First-principles data

- tetragonal MoSi2Ti2 [P4/mbm]: DFT (r2SCAN) average volume per atom 14.7 Å³ per atom